Calculations on PdHfSb [No. 62] with DFT-r2SCAN yield an average volume per atom of 19.3 Å^3/atom.